First-principles data

crystal	symmetry	case	functional	electronic density of states near the Fermi level (within about 0.4 eV) [states/eV per atom]
Al2N2TaTi3	P3m1, trigonal	neutral N_i, 32-atom host supercell	HSE12	0.296